Task: estimate the vdW-DF3-opt1 result for Ge1 Hg1 K2 Se4 (100) (No. 121) (7.9 Å film).
Answer: computed band gap 1.96 eV

Task: estimate the LDA result for the (110) surface of Sr5N2Se2 (C2/m) (9.2 Å film).
Answer: CBM depth below vacuum 3.19 eV

Task: estimate the r2SCAN result for the (11$\bar{2}$0) surface of LaNiCuGa intermetallic (No. 160) (4.2 Å film).
Answer: vacuum work function 3.76 eV

Q: What does r2SCAN give for the (001) surface of RhPt8Pd2 (C2/m) (11.9 Å film)?
A: The density of states within about 0.2 eV of the Fermi energy is 1.734 states/eV per atom.

Task: estimate the HSE06 result for MgSc$_2$In intermetallic (No. 12).
Answer: elastic-constant Debye temperature T$_D$ 378.3 K

Q: What does rev-vdW-DF2 give for sulfur substituting for tellurium (STe) (site 1 of 3) in Sn$_4$Te$_5$ (tin telluride) (No. 164) (5% S)?
A: The density of states within about 0.4 eV of the Fermi energy is 0.510 states/eV per atom.

Task: estimate the r2SCAN result for the (100) surface of Sc$_2$Zn intermetallic (No. 139) (8.1 Å film).
Answer: density of states within about 0.2 eV of the Fermi energy 1.142 states/eV per atom

Q: What does SevenNet-l3i5 (machine-learned potential) give for SrCaSi (strontium calcium silicide) (No. 129)?
A: The elastic stiffness constant C$_{44}$ is 13.86 GPa, the Poisson's ratio (Voigt–Reuss–Hill average) is 0.285, the longitudinal wave velocity of the polycrystalline aggregate is 4.542 km/s, the polycrystalline shear wave velocity is 2.491 km/s and the elastic-constant Debye temperature T$_D$ is 261.9 K.

Task: estimate the HSE06 result for a neutral O interstitial in Zr2TiGeO8 (I-4) (24-atom cell).
Answer: computed largest E$_g$ near the Fermi energy 4.822 eV and computed electronic gap between occupied and empty levels 4.822 eV

Q: What does HSE06 give for Hg5 S2 Te3 (100) (No. 119) (4.4 Å film) (remark: doubtful: it includes the strain energy of another functional's geometry)?
A: The γ$_{surf}$ is 0.09 J m⁻².

Task: estimate the PBEsol result for the (101) surface of Nb5IrRh4 (P4/mmm) (11.2 Å film).
Answer: vacuum work function 4.18 eV

Task: estimate the PBEsol result for manganese substituting for nickel (MnNi) (4-fold site) in CaLa$_2$Ni$_4$Ga$_2$ intermetallic (No. 12) (1 in 12).
Answer: density of states within about 0.4 eV of the Fermi energy 0.689 states/eV per atom, near-E$_F$ spin polarization -5.07 %, net magnetic moment of the simulation cell (spin only) 3.007 Bohr magnetons and largest on-site spin moment 2.918 Bohr magnetons